Computed values

| crystal | space group | method | result |
|---|---|---|---|
| hexagonal Zr5Si3S | P6_3/mcm, #193 | PBEsol | crystal density 5.95 g/cm^3; density of states at the Fermi energy 0.35 per eV per atom |
| PtCdSn | P4/nmm | r2SCAN | crystal density 10.73 g/cm^3; ΔE vs. competing phases 41 meV per atom; E_coh per atom 3.75 eV/atom; density of states at the Fermi energy 0.40 per eV per atom |
| tetragonal LiTaPt2 | I4/mmm, #139 | r2SCAN | crystal density 16.23 g/cm^3; ΔE vs. competing phases 21 meV per atom; E_coh per atom 5.92 eV/atom; density of states at the Fermi energy 0.13 per eV per atom |
| LaIn2I5 | P21/m | r2SCAN+rVV10 | crystal density 5.25 g/cm^3; ΔE vs. competing phases 42 meV per atom; E_coh per atom 3.20 eV/atom |